Within r2SCAN meta-GGA, Ir2La3Ge4 (C2/m, no. 12) is found to have a plasma frequency of 2.77 eV, a rms Fermi velocity of 3.48 ×10⁵ m/s, a resistivity times mean free path of 24.3 ×10⁻¹⁶ Ω m², a lowest plasma frequency of 1.92 eV, a highest plasma frequency of 3.39 eV and a resistivity times mean free path along best axis of 17.0 ×10⁻¹⁶ Ω m².

Sc4Rh2ZnGa (R-3m) was studied in r2SCAN meta-GGA, where its field gradient Vzz (Ga) equals 0.00 ×10²¹ V/m².